Computed values

With HSE06+D3(BJ), we obtain for monoclinic ZrWSe₄ in Cm, no. 8 a computed energy band gap of 0.00 eV.
Experimentally, V3Au (Pm-3n) has a = 4.88 Å (A15). Calculations on A15 V₃Au with DFT (PBEsol) yield a length of lattice vector a of 4.808 angstrom, a density of 10.45 g/cm^3, an average nearest-neighbour interatomic distance of 2.475 angstrom and an average distance from V to its 14 nearest neighbors of 2.794 angstrom.
Calculations on orthorhombic V₄MnCrAl₂ in Pmmm, no. 47 (2 + 2 superlattice) with r2SCAN meta-GGA yield a density of 5.910 g/cm^3, an average nearest-neighbour interatomic distance of 2.380 angstrom, a length of lattice vector a of 4.647 angstrom, a cell parameter along the b axis of 4.656 angstrom, a lattice parameter c of 9.470 angstrom and an average distance from Mn to its 14 nearest neighbors of 2.711 angstrom.
With DFT-LDA, we obtain for monoclinic Cd₂TeSSe₄ in C2/m, no. 12 (2 + 2 superlattice) (remark: doubtful: the k-mesh, or the interpolation on it, may be too coarse) a density of states N(E) averaged over approximately E_F ± 0.4 eV of 0.199 states/eV per atom.
Calculations on tetragonal TaTiCo₆ in I4mm, no. 107 (1 + 1 superlattice) with EAM (force field) yield a Debye temperature Θ_D from the average sound velocity of 376.7 K.
With r2SCAN meta-GGA, we obtain for Ti2TaNb in P21/m (2 + 2 superlattice) a density of states N(E) averaged over approximately E_F ± 0.4 eV of 1.356 states/eV per atom.
With rVV10, we obtain for trigonal NbSeSH in P3m1, no. 156 (3 + 3 superlattice) a mean atomic volume of 16.4 Å³ per atom.
Calculations on monoclinic Ca₂Mg₄Se₃S₃ in P2/c, no. 13 (2 + 2 superlattice) with DFT-LDA (remark: doubtful: it includes the strain energy of another functional's geometry) yield a heat of formation of -1.76 eV atom⁻¹.
With rVV10, we obtain for a two-dimensional structure of silicon monophosphide (SiP) a conduction band minimum below the vacuum level of 4.49 eV.
Calculations on orthorhombic stannous oxide (SnO) in Pmn2₁, no. 31 with TASK yield an average electron effective mass of 0.37 m_0.
Calculations on monoclinic tantalum diarsenide (TaAs₂) in C2/m, no. 12 with r2SCAN meta-GGA yield a mean atomic volume of 18.1 Å³ per atom.
With HSE06 hybrid DFT, we obtain for monoclinic Mg₄Ag₆InHg in P2₁/m, no. 11 (2 + 2 superlattice) a density of states N(E) averaged over approximately E_F ± 0.4 eV of 0.215 states/eV per atom.
Calculations on tetragonal ZrNb₂N in P4/nmm, no. 129 with HSE06 hybrid DFT yield a computed energy band gap of 0.00 eV.
Calculations on VWO4 in Pmn21 (2 + 2 superlattice) with HISS yield a total magnetic moment per atom of 0.36 μ_B/atom.
Calculations on CdHgSn2Se2 in Pmma (2 + 2 superlattice) with SCAN (remark: doubtful) yield a refractive index at 589 nm of 4.013.
Calculations on trigonal Ag₂Pt in P-3m1, no. 164 with PET-MAD-S 1.6 (machine-learned potential) yield a heat of formation of -0.04 eV atom⁻¹.
With HSE06 hybrid DFT, we obtain for Sc6Ru4FeCo in P4/mmm (2 + 2 superlattice) (remark: doubtful: it includes the strain energy of another functional's geometry) a heat of formation of -0.55 eV atom⁻¹.
Calculations on monoclinic VPdIr₂Pt₂ in C2/m, no. 12 (1 + 1 superlattice) with MACE-MPA-0 (machine-learned potential) yield a mean atomic volume of 14.7 Å³ per atom.
With DFT (PBEsol), we obtain for rhombohedral BaNi₂Ga in R-3m, no. 166 a computed energy band gap of 0.00 eV.
With r2SCAN meta-GGA, we obtain for orthorhombic ScCoB₂ in Amm2, no. 38 (remark: doubtful: it relaxed to a cell whose proportions differ from the given one's by over 8%) an isotropic aggregate V_S of 3.952 km s⁻¹ and a Debye temperature Θ_D from the average sound velocity of 578.1 K.
With optB88-vdW, we obtain for hcp yttrium in P6₃/mmc, no. 194 a density of states N(E) averaged over approximately E_F ± 0.4 eV of 1.720 states/eV per atom.
With r2SCAN meta-GGA, we obtain for hexagonal La₂NiCuAs₂ in P-6m2, no. 187 a density of 7.215 g/cm^3, an average nearest-neighbour interatomic distance of 2.643 angstrom, a length of lattice vector a of 4.150 angstrom, a lattice parameter c of 8.487 angstrom and an average distance from La to its 12 nearest neighbors of 3.201 angstrom.
With HSE06 hybrid DFT, we obtain for rhombohedral Cu₂SiGeAs₂S₂ in R3m, no. 160 (1 + 1 superlattice) a computed energy band gap of 0.76 eV.
With DFT (PBEsol), we obtain for tetragonal MgLa₂N₂ in I4/mmm, no. 139 a computed energy band gap of 0.00 eV.
With r2SCAN meta-GGA, we obtain for rhombohedral Lu₄Sb₂BiAs in R-3m, no. 166 (1 + 1 superlattice) a density of states N(E) averaged over approximately E_F ± 0.4 eV of 0.141 states/eV per atom.
Calculations on orthorhombic Li₂MnBr₂Cl₂ in Pmm2, no. 25 (2 + 2 superlattice) with r2SCAN meta-GGA yield a total magnetic moment per atom of 0.71 μ_B/atom.
Calculations on tetragonal TaVMo₂Mn₂Ge₂ in P-4m2, no. 115 (1 + 1 superlattice) with PBEsol+DMFT yield a largest screened d-shell local moment in the paramagnetic phase of 1.267 Bohr magnetons, an instantaneous d-shell moment (maximum over sites) of 2.321 Bohr magnetons and a quasi-particle mass in units of the bare band mass of 2.019.
With r2SCAN meta-GGA, we obtain for hexagonal Hf₆GeBi₂ in P-6, no. 174 a density of states N(E) averaged over approximately E_F ± 0.4 eV of 0.625 states/eV per atom.
Calculations on RhLiZnGa in Pm (1 + 1 superlattice) with r2SCAN meta-GGA yield a density of states N(E) averaged over approximately E_F ± 0.4 eV of 0.279 states/eV per atom.
With DFT (PBEsol), we obtain for hexagonal Mn₂Al₄GaGe in P-6m2, no. 187 (1 + 1 superlattice) a density of states N(E) averaged over approximately E_F ± 0.4 eV of 0.698 states/eV per atom, a DOS spin polarization near E_F of -27.15 % and a max. atomic spin moment m_s of 0.925 Bohr magnetons.
Calculations on orthorhombic BaAu₂AlGa in Pmm2, no. 25 (1 + 1 superlattice) with r2SCAN meta-GGA (remark: doubtful: differences from other cells or methods may come from unequal k-meshes, smearings or other settings) yield a density of states N(E) averaged over approximately E_F ± 0.4 eV of 0.514 states/eV per atom.
With r2SCAN meta-GGA, we obtain for orthorhombic Y₂Ni₂Au in Cmmm, no. 65 a heat of formation of -0.62 eV atom⁻¹.